Calculated properties

full-Heusler LiIrGa2; DFT (LDA); mean density of states in a window of roughly ±0.2 eV centred on EF: 0.379 states/eV per atom; Fermi velocity averaged over the Fermi surface: 8.255 10⁵ m/s
Ga3P2As [P3m1, No. 156]; GFN1-xTB (tight binding); atomic volume: 23.0 A^3/atom
RhAgCu2 [P4/mmm], on the lattice of NiAgCu2; DFT-r2SCAN; mean density of states in a window of roughly ±0.2 eV centred on EF: 0.679 states/eV per atom; Fermi velocity averaged over the Fermi surface: 4.045 10⁵ m/s; intraband plasma frequency ωp (isotropic average): 5.608 eV; ħω_p,ab: 5.849 eV; ωp ∥ c: 5.092 eV; directionally averaged resistivity–mean free path product: 7.906 10⁻¹⁶ Ω m²
LiBaF3 (lithium barium fluoride) [Pm-3m, No. 221]; DFT-PBEsol; enthalpy of formation: -3.52 eV per atom